Simulation summary

monoclinic hafnium(IV) oxide, (Si_Hf + H_i) complex, charge -1, atom: O with 3 Hf at 2.06 to 2.11 Å, 2.0 Å from the defect
functional: r2SCAN ΔSCF
remark: such values missed their lab check
core-level O 1s binding-energy shift (relative to the same site in the perfect crystal): -0.97 eV
core-level O 1s binding-energy shift (relative to the mean over O's sites in the perfect crystal): -0.73 eV
initial-state part of the O 1s shift (relative to the same site in the perfect crystal): -0.93 eV
final-state (screening) part of the O 1s shift (relative to the same site in the perfect crystal): -0.04 eV

low-density non-crystalline InGaZnO4 (mass density 5.53 g/cm³), O atom (of a hydroxyl; neighbours In at 2.10 Å (which has 6 O), In at 2.23 Å (4 O); H at 0.974 Å; 0.97 Å from the defect) at interstitial H (charge -1; as a hydroxyl; nearest metals In at 2.6 Å, In at 2.7 Å, In at 2.9 Å, Ga at 3.1 Å and In at 3.3 Å)
functional: HSE06 ΔSCF on r2SCAN geometries
remark: a learned potential made the glass; metals trap two of the electrons, and in HSE06 such forms are almost never as stable as charge +1; without the cell's charged background, about 0.2 eV higher per unit of positive charge
core-level O 1s binding-energy shift (relative to its element's mean in the defect-free film): 0.37 eV

amorphous SiO2 on (010) β-Ga2O3, mean line of the regular O atoms inside the amorphous SiO2 in a stack
functional: HSE06 ΔSCF
remark: one small model of the interface; includes this model's interface dipole
core-level O 1s binding-energy shift (relative to the mean line inside the β-Ga2O3): 1.02 eV

amorphous oxide with a metal composition of In:Ga:Zn = 1:1:4, O atom (neighbours Ga at 1.87 Å (which has 4 O), Zn at 1.92 Å (4 O), Zn at 2.05 Å (4 O), In at 2.27 Å (6 O); 3.22 Å from the defect) at interstitial H (charge -1; as H on metal; nearest metals Ga at 1.5 Å, In at 2.3 Å, Zn at 2.5 Å, Zn at 2.5 Å and Zn at 3.1 Å)
functional: r2SCAN ΔSCF
remark: not checked against measurements; a learned potential made the glass; usually not the lowest form at this charge; includes a lasting rearrangement of the glass; without the cell's charged background, about 0.2 eV higher per unit of positive charge
core-level O 1s binding-energy shift (relative to its element's mean in the defect-free film): 0.44 eV

Si(001)/SiO2/HfO2 structure with lanthanum incorporated in the gate dielectric, O atom (bonded to 2 Si at 1.61 to 1.69 Å with an angle of 134°; 3.5 Å from the defect's centre; 0.9 Å into the amorphous SiO2 from the Si/SiO2 interface at the channel's lower face) at a Si dangling bond (backed by three Si) (charge -1; 0.4 Å into the Si from the Si/SiO2 interface at the channel's lower face) in a stack
functional: HSE06 ΔSCF
remark: atoms' shifts narrowly missed their lab check; one small model of the interface
core-level O 1s binding-energy shift (relative to the mean line inside the amorphous SiO2 on the channel's upper face without the defect): -1.37 eV

pristine Ir(111), O atom (bonded to C, and to Ir of the surface) of intact adsorbed CF3COOH, θ = 0.98 nm⁻²
functional: r2SCAN ΔSCF on r2SCAN+rVV10 geometries
remark: not checked against measurements
core-level O 1s binding-energy shift (relative to O bonded to C in gaseous CF3COOH, after adding the adsorbate-free surface's work function): -3.66 eV
initial-state part of the O 1s shift (relative to O bonded to C in gaseous CF3COOH, after adding the adsorbate-free surface's work function): 0.38 eV
final-state (screening) part of the O 1s shift (relative to O bonded to C in gaseous CF3COOH, after adding the adsorbate-free surface's work function): -4.04 eV

clean (10-10)-oriented AlN surface, O atom (in C5H7O2; bonded to C, and to Al of the surface; O-C 1.41 Å, O-surface Al 1.76 Å) of reacted acetylacetone (enol) (split into C5H7O2 (on Al and N) and H (on N)), θ = 1.08 nm⁻²
functional: HSE06 ΔSCF on r2SCAN+rVV10 geometries
remark: not checked against measurements; other products may be lower
core-level O 1s binding-energy shift (relative to O bonded to C in gaseous Hacac): -1.89 eV

amorphous oxide with a metal composition of In:Ga:Zn = 4:1:1, O atom (neighbours In at 2.06 Å (which has 5 O), In at 2.10 Å (5 O), In at 2.13 Å (5 O); 2.61 Å from the defect) at an O vacancy (charge 0; the missing O was bonded to 2 In and 2 Ga; nearest metals Ga at 1.5 Å, Ga at 1.7 Å, In at 2.3 Å, In at 2.4 Å and Ga at 3.4 Å)
functional: LAK ΔSCF on r2SCAN geometries
remark: not checked against measurements; a learned potential made the glass; the structure isn't a minimum in HSE06
core-level O 1s binding-energy shift (relative to its element's mean in the defect-free film): -0.13 eV

amorphous SiO2 with 2.1 OSiMe3 and 2.1 OH per nm², O atom (in C2H4O2; bonded to C, and to Si of the surface) of reacted acetic acid (turned into C3H7O2 (with CH3 from the slab, on Si)), θ = 0.69 nm⁻²
functional: r2SCAN ΔSCF on r2SCAN+rVV10 geometries
remark: not checked against measurements; one small patch, and a learned potential made the glass; the surface is metastable, as it has a lower form; other products may be lower
core-level O 1s binding-energy shift (relative to O bonded to C in gaseous AcOH): -1.66 eV
initial-state part of the O 1s shift (relative to O bonded to C in gaseous AcOH): -0.37 eV
final-state (screening) part of the O 1s shift (relative to O bonded to C in gaseous AcOH): -1.29 eV

amorphous oxide with a metal composition of In:Ga:Zn = 5:1:6, O atom (neighbours Ga at 2.02 Å (which has 4 O), Zn at 2.03 Å (4 O), In at 2.14 Å (5 O), In at 2.15 Å (5 O); 2.39 Å from the defect) at an O vacancy (charge 0; the missing O was bonded to 1 In, 1 Ga and 2 Zn; nearest metals Ga at 1.7 Å, In at 1.8 Å, Zn at 1.9 Å, Zn at 2.8 Å and Zn at 2.9 Å)
functional: LAK ΔSCF on r2SCAN geometries
remark: not checked against measurements; a learned potential made the glass
core-level O 1s binding-energy shift (relative to its element's mean in the defect-free film): 0.44 eV

SiO2 on Si(001), O atom (bonded to 1 Si at 1.64 Å and 1 As at 1.80 Å with an angle of 134°; bonded to the added As; 1.9 Å into the amorphous SiO2 from the interface) at a Si dangling bond (backed by three O) with As in place of the Si (charge 0; 3.0 Å into the amorphous SiO2 from the interface) in a stack
functional: r2SCAN ΔSCF on HSE06 geometries
remark: atoms' shifts narrowly missed their lab check; one small model of the interface
core-level O 1s binding-energy shift (relative to the same atom without the defect): -0.49 eV

amorphous oxide with a metal composition of In:Ga:Zn = 2:2:1, O atom (of a hydroxyl; neighbours Ga at 2.08 Å (which has 5 O), In at 2.23 Å (6 O), In at 2.33 Å (5 O); H at 0.973 Å; 0.97 Å from the defect) at interstitial H (charge +1; as a hydroxyl; nearest metals Ga at 2.5 Å, In at 2.7 Å, Ga at 2.8 Å, Zn at 2.8 Å and In at 2.9 Å)
functional: LAK ΔSCF on r2SCAN geometries
remark: a learned potential made the glass; without the cell's charged background, about 0.2 eV higher per unit of positive charge
core-level O 1s binding-energy shift (relative to its element's mean in the defect-free film): 1.75 eV

4H-carborundum, (O_C + V_C) complex, 4H polytype, charge +2, on the C site with 4 Si at 1.89 Å and the C site with 4 Si at 1.88 to 1.90 Å, atom: O with 3 Si at 1.83 to 1.86 Å, part of the defect
functional: HSE06 ΔSCF on r2SCAN geometries
remark: such values missed their lab check
core-level O 1s binding-energy shift (relative to O on C's site at charge +2): -0.43 eV

amorphous Al2O3 on an amorphous SiO2 substrate, O atom (bonded to 1 Si at 1.71 Å and 2 Al at 1.84 to 2.07 Å; 4.3 Å from the defect's centre; 0.9 Å into the amorphous Al2O3 from the interface) at an O vacancy (charge +2; 0.5 Å into the amorphous SiO2 from the interface) in a stack
functional: HSE06 ΔSCF
remark: atoms' shifts narrowly missed their lab check; one small model of the interface
core-level O 1s binding-energy shift (relative to the same atom without the defect): 2.32 eV

pristine Co(0001), O atom (bonded to 3 Co of the surface) of reacted N2O (split into N2 (on Co) and O (on Co)), θ = 1.19 nm⁻²
functional: r2SCAN ΔSCF on r2SCAN+rVV10 geometries
remark: not checked against measurements; other products may be lower
core-level O 1s binding-energy shift (relative to O bonded to N in gaseous N2O, after adding the adsorbate-free surface's work function): -7.60 eV
initial-state part of the O 1s shift (relative to O bonded to N in gaseous N2O, after adding the adsorbate-free surface's work function): -2.06 eV
final-state (screening) part of the O 1s shift (relative to O bonded to N in gaseous N2O, after adding the adsorbate-free surface's work function): -5.54 eV

SiO2-capped Si0.75Ge0.25(110) pseudomorphically strained to silicon, O atom (bonded to 2 Si at 1.61 to 1.71 Å with an angle of 130°; 2.7 Å from the defect's centre; 1.4 Å into the amorphous SiO2 from the interface) at interstitial H (charge -1; at the interface) in a stack
functional: r2SCAN ΔSCF on HSE06 geometries
remark: atoms' shifts narrowly missed their lab check; one small model of the interface
core-level O 1s binding-energy shift (relative to the same atom without the defect): -0.75 eV

Si(100)-(2×1) with one OH and one H coadsorbed on each dimer in a non-alternating arrangement along the row, O atom (in C2HF3O2; bonded to C, and to Si of the surface) of reacted CF3COOH (inserted into a surface Si-Si bond), θ = 0.85 nm⁻²
functional: PBEsol ΔSCF on r2SCAN+rVV10 geometries
remark: not checked against measurements; other products may be lower
core-level O 1s binding-energy shift (relative to O bonded to C in gaseous CF3COOH): -2.89 eV

amorphous In-Ga-Zn oxide (In:Ga:Zn = 2:1:1), O atom (neighbours Ga at 1.92 Å (which has 3 O), In at 2.15 Å (5 O), In at 2.23 Å (6 O), In at 2.39 Å (6 O); 3.2 Å from the defect) at an O vacancy (charge 0; the missing O was bonded to 1 In, 1 Ga and 1 Zn; nearest metals Ga at 1.5 Å, In at 1.9 Å, Zn at 2.5 Å, Ga at 3.4 Å and Zn at 3.5 Å)
functional: HSE06 ΔSCF on r2SCAN geometries
remark: not checked against measurements; a learned potential made the glass
core-level O 1s binding-energy shift (relative to its element's mean in the defect-free film): -0.49 eV

amorphous Al2O3 on an amorphous In3GaZn2O8 substrate, O atom (bonded to 2 Ga at 1.79 to 2.01 Å and 1 Zn at 1.95 Å; 3.5 Å from the defect's centre; 1.5 Å into the amorphous In3GaZn2O8 from the interface) at an O vacancy (charge +2; 0.1 Å into the amorphous In3GaZn2O8 from the interface) in a stack
functional: r2SCAN ΔSCF on HSE06 geometries
remark: atoms' shifts narrowly missed their lab check; one small model of the interface; includes a wider rearrangement of the stack; atoms move off their sites
core-level O 1s binding-energy shift (relative to the same atom without the defect): 1.10 eV

TiN(001)/a-HfO2/TiN(001) (+5.2 O/nm²), O atom (bonded to 3 Hf at 1.99 to 2.15 Å; 4.1 Å into the amorphous HfO2 from the electrode's outer plane) in a stack
functional: LAK ΔSCF on r2SCAN geometries
remark: atoms' shifts narrowly missed their lab check; one small model of the interface; the stack has a lower, rebuilt form; the shift's zero is unsure by a few tenths of an eV
core-level O 1s binding-energy shift (relative to the mean line 3 to 5.5 Å from the metal in the amorphous HfO2): -0.43 eV

amorphous gallium-zinc oxide (1:2 Ga:Zn), O atom (neighbours Zn at 1.94 Å (which has 4 O), Zn at 2.03 Å (4 O), Ga at 2.08 Å (5 O), Zn at 2.17 Å (4 O); 3.08 Å from the defect) at an O vacancy holding one H (charge +1; as H on metal; the missing O was bonded to 2 Ga and 2 Zn; nearest metals Ga at 1.7 Å, Zn at 2.5 Å, Zn at 2.7 Å, Zn at 3.4 Å and Ga at 3.6 Å)
functional: r2SCAN ΔSCF
remark: not checked against measurements; a learned potential made the glass; includes a lasting rearrangement of the glass; without the cell's charged background, about 0.2 eV higher per unit of positive charge
core-level O 1s binding-energy shift (relative to its element's mean in the defect-free film): 0.04 eV

amorphous oxide with a metal composition of In:Ga:Zn = 2:3:1, hydroxyl's O at interstitial H (charge -1; with two electrons trapped on metals)
functional: LAK ΔSCF on r2SCAN geometries
remark: a learned potential made the glass; without the cell's charged background, about 0.2 eV higher per unit of positive charge; some sites may ionize in a larger cell; some sites include a lasting rearrangement of the glass; most sites are probably less stable than at charge +1
core-level O 1s binding-energy shift (relative to its element's mean in the defect-free film, mean over 8 sites): 0.82 eV
core-level O 1s binding-energy shift (relative to its element's mean in the defect-free film, lowest of 8 sites): 0.39 eV
core-level O 1s binding-energy shift (relative to its element's mean in the defect-free film, highest of 8 sites): 1.38 eV

amorphous HfO2 on amorphous Al2O3, O atom (bonded to 1 H at 0.96 Å and 2 Al at 1.89 to 1.99 Å; bonded to the added H; 2.6 Å into the amorphous Al2O3 from the interface) at interstitial H (charge +1; 1.9 Å into the amorphous Al2O3 from the interface) in a stack
functional: r2SCAN ΔSCF on HSE06 geometries
remark: atoms' shifts narrowly missed their lab check; one small model of the interface
core-level O 1s binding-energy shift (relative to the same atom without the defect): 2.70 eV

amorphous gallium-zinc oxide (2:1 Ga:Zn), O atom (neighbours Ga at 1.80 Å (which has 4 O), Zn at 1.92 Å (4 O), Zn at 1.93 Å (5 O)), sample 2, generated by quenching, no defect introduced
functional: LAK ΔSCF on r2SCAN geometries
remark: not checked against measurements; a learned potential made the glass
core-level O 1s binding-energy shift (relative to its element's mean in the defect-free film): -0.62 eV

amorphous In2O3, O atom (neighbours In at 2.12 Å (which has 5 O), In at 2.15 Å (6 O), In at 2.19 Å (5 O), In at 2.20 Å (5 O)), defect-free, quenched sample 4
functional: r2SCAN ΔSCF
remark: not checked against measurements; a learned potential made the glass
core-level O 1s binding-energy shift (relative to its element's mean in the defect-free film): 0.50 eV

monoclinic HfO2(001) on amorphous SiO2, O atom (bonded to 3 Hf at 2.03 to 2.24 Å; 2.2 Å from the defect's centre; 2.9 Å into the monoclinic HfO2 from the interface) at an O vacancy (charge +2; 1.8 Å into the monoclinic HfO2 from the interface) in a stack
functional: r2SCAN ΔSCF on HSE06 geometries
remark: atoms' shifts narrowly missed their lab check; one small model of the interface; atoms move off their sites
core-level O 1s binding-energy shift (relative to the mean line inside the monoclinic HfO2 without the defect): 0.58 eV

amorphous oxide with a metal composition of In:Ga:Zn = 2:1:2, O atom (of a hydroxyl; neighbours In at 2.21 Å (which has 6 O), In at 2.32 Å (6 O), In at 2.34 Å (5 O); H at 0.993 Å; 0.99 Å from the defect) at interstitial H (charge +1; as a hydroxyl; nearest metals In at 2.5 Å, Ga at 2.7 Å, In at 2.7 Å, In at 2.9 Å and Ga at 2.9 Å)
functional: r2SCAN ΔSCF
remark: a learned potential made the glass; without the cell's charged background, about 0.2 eV higher per unit of positive charge
core-level O 1s binding-energy shift (relative to its element's mean in the defect-free film): 1.55 eV

amorphous indium-gallium oxide (1:2 In:Ga), O atom (of those within 4 Å) whose 1s level changes most at interstitial H (charge -1)
functional: HSE06 ΔSCF on r2SCAN geometries
remark: not checked against measurements; a learned potential made the glass; without the cell's charged background, about 0.2 eV higher per unit of positive charge; some sites include a lasting rearrangement of the glass; most sites probably have a lower form
core-level O 1s binding-energy shift (relative to its element's mean in the defect-free film, mean over 8 sites): -0.44 eV
core-level O 1s binding-energy shift (relative to its element's mean in the defect-free film, lowest of 8 sites): -1.35 eV
core-level O 1s binding-energy shift (relative to its element's mean in the defect-free film, highest of 8 sites): 0.50 eV

α-aluminum(III) oxide, (V_O + V_O) complex, charge 0, atom: O with 4 Al at 1.85 to 1.99 Å, 2.5 Å from the defect
functional: HSE06 ΔSCF on r2SCAN geometries
remark: such values missed their lab check
core-level O 1s binding-energy shift (relative to the perfect crystal): -0.17 eV

monoclinic HfO2(010) between W(110) electrodes with 5.6 more O per nm², O atom (bonded to 2 Hf at 1.99 Å with an angle of 109°; 2.0 Å from the defect's centre; 1.8 Å into the monoclinic HfO2(010) from the electrode's outer plane) at a W vacancy (in the electrode's outer plane) in a stack
functional: r2SCAN ΔSCF
remark: atoms' shifts narrowly missed their lab check; one small model of the interface; the shift's zero is unsure by a few tenths of an eV
core-level O 1s binding-energy shift (relative to the mean line 3 to 5.5 Å from the metal in the monoclinic HfO2(010) without the defect): -0.84 eV

amorphous Si3N4 bearing 4.3 NH2 groups and 4.3 NH groups per square nanometer, O atom (in C6MoO6; bonded to C, and to Si of the surface) of reacted Mo(CO)6 (turned into C6H2MoNO6 (with NH2 from the slab, on Si)), θ = 0.86 nm⁻²
functional: r2SCAN ΔSCF on r2SCAN+rVV10 geometries
remark: not checked against measurements; one small patch, and a learned potential made the glass; the surface is metastable, as it has a lower form; other products may be lower
core-level O 1s binding-energy shift (relative to O bonded to C in gaseous hexacarbonylmolybdenum): -3.22 eV
initial-state part of the O 1s shift (relative to O bonded to C in gaseous hexacarbonylmolybdenum): -2.39 eV
final-state (screening) part of the O 1s shift (relative to O bonded to C in gaseous hexacarbonylmolybdenum): -0.83 eV

amorphous oxide with a metal composition of In:Ga:Zn = 3:1:2, O atom (neighbours Zn at 1.91 Å (which has 4 O), In at 2.03 Å (4 O), In at 2.12 Å (5 O)), sample 3, generated by quenching, no defect introduced
functional: LAK ΔSCF on r2SCAN geometries
remark: not checked against measurements; a learned potential made the glass
core-level O 1s binding-energy shift (relative to its element's mean in the defect-free film): -0.05 eV